Computed values

The reaction Ti-O + NH3 → Ti-NH2 + H-O of one molecule with one Ti-O bond in non-crystalline TiO2 (at one 1.82 Å bond picked as typical, with the attacked Ti bonded to 5 O, and the leaving O to 2 Ti at an angle of 146° to the bond, with the molecule beside it, before it reacts) was studied in r2SCAN+rVV10 (remark: a learned potential made the glass; other bonds change too), where its distance between the attacked Ti and the leaving O equals 1.85 Å, its interatomic distance from the attacked Ti center to the N of the reacting molecule equals 2.13 Å, its d(N_molecule–H_transferred) equals 1.02 Å and its O(leaving)–H(transferred) distance equals 2.55 Å.